Calculations on K$_2$MoOF$_5$ (I4mm, #107) with HSE06 hybrid DFT yield a mass density of 2.970 g/cm3 and an average nearest-neighbor distance of 2.099 Å. With r2SCAN meta-GGA, we obtain for TiCr$_3$ (Immm, #71) a mass density of 6.816 g/cm3, an average nearest-neighbor distance of 2.472 Å, a unit-cell parameter a of 2.914 Å, a b of 4.102 Å, a unit-cell parameter c of 8.309 Å and a Ti-site bond length averaged over the 8 nearest neighbours of 2.567 Å. With HSE06 hybrid DFT, we obtain for Tl$_2$LiYI$_6$ (Fm-3m, #225) a mass density of 5.094 g/cm3, an average nearest-neighbor distance of 3.180 Å, a unit-cell parameter a of 11.82 Å and a Tl-site bond length averaged over the 12 nearest neighbours of 4.179 Å. With r2SCAN meta-GGA, we obtain for La$_3$Y$_3$Zn$_3$AlIn$_2$ (Imm2, #44) a mass density of 5.944 g/cm3, an average nearest-neighbor distance of 3.214 Å, a unit-cell parameter a of 5.309 Å, a b of 15.93 Å, a unit-cell parameter c of 7.505 Å and an In-site bond length averaged over the 8 nearest neighbours of 3.274 Å. Calculations on Rh$_2$NiIn$_4$ (I4/mmm, #139) with r2SCAN meta-GGA yield a mass density of 9.506 g/cm3, an average nearest-neighbor distance of 2.738 Å, a unit-cell parameter a of 6.346 Å, a unit-cell parameter c of 6.279 Å and an In-site bond length averaged over the 6 nearest neighbours of 2.738 Å. Calculations on HfTa$_2$ (P-6m2, #187) with r2SCAN meta-GGA yield a mass density of 15.52 g/cm3, an average nearest-neighbor distance of 2.813 Å, a unit-cell parameter a of 4.870 Å, a unit-cell parameter c of 2.815 Å and an average distance from the Ta site to its first coordination shell of 3.052 Å. Calculations on Hg$_2$SnGeAsP$_3$ (P1, #1) with r2SCAN meta-GGA yield a mass density of 6.411 g/cm3, an average nearest-neighbor distance of 2.433 Å, a unit-cell parameter a of 5.865 Å, a b of 5.891 Å, a unit-cell parameter c of 7.038 Å and an average distance from P to its 4 nearest neighbors of 2.501 Å. With r2SCAN meta-GGA, we obtain for In4Al2NSb2As3 (Pm) a mass density of 5.277 g/cm3, an average nearest-neighbor distance of 2.442 Å, a unit-cell parameter a of 7.296 Å, a b of 4.176 Å, a unit-cell parameter c of 10.28 Å and a cell angle beta (conventional cell) of 90.14 deg. Calculations on BaWS4 (I41/a) with r2SCAN meta-GGA yield a mass density of 4.310 g/cm3, an average nearest-neighbor distance of 2.369 Å, a unit-cell parameter a of 6.518 Å, a unit-cell parameter c of 16.30 Å and an average distance from the S site to its first coordination shell of 2.193 Å. Calculations on β-SrBr2 (Fm-3m) with HSE06+D3 yield a mass density of 4.102 g/cm3, an average nearest-neighbor distance of 3.192 Å, a unit-cell parameter a of 7.372 Å and a Br-site bond length averaged over the 3 nearest neighbours of 3.192 Å. As measured, SrBr2 (tetragonal, P4/n) has a density of 4.216 g/cm³ (298 K). With DFT (PBEsol), we obtain for Mo$_2$Co$_3$Ni (P-6m2, #187) (remark: doubtful) a mass density of 9.798 g/cm3, an average nearest-neighbor distance of 2.507 Å, a unit-cell parameter a of 2.620 Å, a unit-cell parameter c of 12.19 Å and a Co-site bond length averaged over the 12 nearest neighbours of 2.576 Å. With DFT (PBEsol), we obtain for SnSiSe$_3$ (R-3, #148) a mass density of 5.253 g/cm3, an average nearest-neighbor distance of 2.523 Å, a unit-cell parameter a of 6.454 Å, a unit-cell parameter c of 20.17 Å and an average distance from Si to its 6 nearest neighbors of 2.465 Å. With r2SCAN meta-GGA, we obtain for Cr$_3$Si (trichromium silicide) (Fm-3m, #225) (-0.8% uniaxial strain along [001]) (remark: doubtful) a mass density of 6.364 g/cm3, an average nearest-neighbor distance of 2.499 Å, a shortest Si nearest-neighbour distance of 2.499 Å, a longest Si bond length in the first coordination shell of 2.499 Å and an avg. transverse strain ε$_T$ of 0.208 %. In the lab, unstrained Cr3Si (Pm-3n) shows a density of 6.429 g/cm³ (X-ray). Calculations on V2InN (R-3m) with r2SCAN meta-GGA yield a mass density of 7.294 g/cm3, an average nearest-neighbor distance of 2.233 Å, a unit-cell parameter a of 3.009 Å, a unit-cell parameter c of 20.10 Å and a V-site bond length averaged over the 3 nearest neighbours of 2.003 Å. Calculations on BaPb$_3$Ga$_4$O$_{10}$ (P1, #1) with DFT (PBEsol) yield a mass density of 7.238 g/cm3, an average nearest-neighbor distance of 1.969 Å, a unit-cell parameter a of 5.755 Å, a b of 6.243 Å, a unit-cell parameter c of 8.474 Å and a Ba-site bond length averaged over the 7 nearest neighbours of 2.738 Å. Calculations on Mg$_2$SeS (P4/nmm, #129) (4 + 4 superlattice) with r2SCAN meta-GGA yield a mass density of 3.492 g/cm3, an average nearest-neighbor distance of 2.603 Å, a unit-cell parameter a of 3.775 Å, a unit-cell parameter c of 21.31 Å, an average distance from Se to its 6 nearest neighbors of 2.699 Å and an average distance from S to its 6 nearest neighbors of 2.636 Å. With r2SCAN meta-GGA, we obtain for InGa$_3$P$_2$Sb$_2$ (P3m1, #156) a mass density of 5.053 g/cm3, an average nearest-neighbor distance of 2.510 Å, a unit-cell parameter a of 4.168 Å, a unit-cell parameter c of 13.75 Å and a Ga-site bond length averaged over the 4 nearest neighbours of 2.563 Å. Calculations on zinc-blende CdTe (F-43m) (+1.5% uniaxial strain along [110]) with r2SCAN meta-GGA yield a mass density of 5.627 g/cm3, an average nearest-neighbor distance of 2.841 Å, a shortest Cd nearest-neighbour distance of 2.841 Å, a longest Cd bond length in the first coordination shell of 2.848 Å and an avg. transverse strain ε$_T$ of -0.511 %. Experimentally, unstrained CdTe (cubic, F-43m) has a density of 5.87 g/cm³ (300 K). With r2SCAN meta-GGA, we obtain for ZnGa$_2$SiN$_4$ (I-42m, #121) a mass density of 5.562 g/cm3, an average nearest-neighbor distance of 1.835 Å, a unit-cell parameter a of 4.473 Å, a unit-cell parameter c of 8.623 Å and a Si-site bond length averaged over the 4 nearest neighbours of 1.751 Å. With r2SCAN meta-GGA, we obtain for VZn2 (P6/mmm) (remark: not the ground state; doubtful) a mass density of 7.377 g/cm3, an average nearest-neighbor distance of 2.512 Å, a unit-cell parameter a of 4.146 Å, a unit-cell parameter c of 2.748 Å and a Zn-site bond length averaged over the 11 nearest neighbours of 2.658 Å. With DFT (PBEsol), we obtain for HfTiC (Fmmm, #69) a mass density of 10.30 g/cm3, an average nearest-neighbor distance of 2.410 Å, a unit-cell parameter a of 4.878 Å, a b of 7.895 Å, a unit-cell parameter c of 7.985 Å and a Ti-site bond length averaged over the 4 nearest neighbours of 2.406 Å. Calculations on SnSi$_3$O$_8$ (Pmmm, #47) with r2SCAN meta-GGA yield a mass density of 5.139 g/cm3, an average nearest-neighbor distance of 1.800 Å, a unit-cell parameter a of 2.808 Å, a b of 6.142 Å, a unit-cell parameter c of 6.201 Å and a Sn-site bond length averaged over the 6 nearest neighbours of 1.975 Å. Calculations on Rb$_2$AcLaSe$_4$ (P2/m, #10) with r2SCAN meta-GGA yield a mass density of 4.987 g/cm3, an average nearest-neighbor distance of 3.179 Å, a unit-cell parameter a of 7.858 Å, a b of 4.536 Å, a unit-cell parameter c of 8.385 Å and a cell angle beta (conventional cell) of 108.2 deg. Calculations on CoWMo$_6$ (C2/m, #12) with r2SCAN meta-GGA (remark: not the ground state) yield a mass density of 11.16 g/cm3, an average nearest-neighbor distance of 2.684 Å, a unit-cell parameter a of 5.400 Å, a b of 8.830 Å, a unit-cell parameter c of 5.415 Å and a cell angle beta (conventional cell) of 109.4 deg.